At the RPBE//rev-vdW-DF2 level, the reaction CH2CH* → CH2* + CH* on Si-terminated IrSi(011) (axes b < a < c) (remark: not checked against measurements) shows a reaction energy for separately adsorbed reactants and products of 1.01 eV.